First-principles data

rhombohedral GaAl6P6As (space group R3m, No. 160), neutral fluorine interstitial defect, 42-atom cell, from the pure elements by r2SCAN+D3(BJ) → ΔEf -2.0 eV